Task: estimate the vdW-DF-cx result for Lu₂SbTe (R3m) (same cell size and shape as Y₂SbTe).
Answer: density of states within about 0.2 eV of the Fermi energy 0.596 states/eV per atom and average band velocity magnitude at EF 3.563 10⁵ m/s

Q: What does r²SCAN give for Mg₂Mn₅Se₂Te₅ (R3m) (remark: not the ground state)?
A: The cell volume per atom is 30.7 Å³/atom.

Q: What does OFR2 give for HfFeIrIn (F-43m)?
A: The density of states within about 0.2 eV of the Fermi energy is 0.216 states/eV per atom and the average band velocity magnitude at EF is 2.303 10⁵ m/s.

Q: What does LDA give for Cs2CdCl3I (I4mm) (remark: without LO-TO splitting)?
A: The highest Γ-point phonon frequency is 227 cm⁻¹.